First-principles data

- Tl₂VF₄ in I4/mmm: LDA (remark: doubtful: it includes the strain energy of another functional's geometry) ΔE_f -2.14 eV/atom
- Hg₃CdMgS₅ in R3m: r2SCAN+SOC (remark: doubtful: it includes the strain energy of another functional's geometry) ΔE_f -0.64 eV/atom
- Bi₂HfBaO₈ in C2/m: r2SCAN+D3(BJ)-ATM ΔE_f -1.89 eV/atom
- PtPdCaGe₂ in I4̄m2: MS-PBEl (remark: doubtful: it includes the strain energy of another functional's geometry) ΔE_f -0.78 eV/atom
- CdRb₄P₂ in R3̄m: r2SCAN ΔE_f -0.45 eV/atom
- Ta3Al5 in Fmm2: HSE06 ΔE_f -0.16 eV/atom
- Zn₂AuY₃ in P4/mmm: HSE06 ΔE_f -0.57 eV/atom
- ZnCuAu₂ in P4/mmm: LAK (remark: doubtful: it includes the strain energy of another functional's geometry) ΔE_f -0.09 eV/atom